According to DLPNO-CCSD(T)/CBS//B3LYP-D4 plus ωB97M-V/SMD solvation, the transformation of HF plus Si(NH2)3(OSiF3) into SiF4 plus Si(OH)(NH2)3 under aqueous conditions (un-ionized molecules at 1 M in pure water, without explicit solvation) (remark: checked against only a few measurements; the continuum hydrates HF too weakly) has a free energy of reaction ΔGr (T = 25 °C) of -3.9 kJ/mol.